Simulation summary

| Crystal | Symmetry | Method | K_0 [GPa] |
|---|---|---|---|
| HfRuRhGa | F-43m | PET-OMat-S (machine-learned potential) | 191 |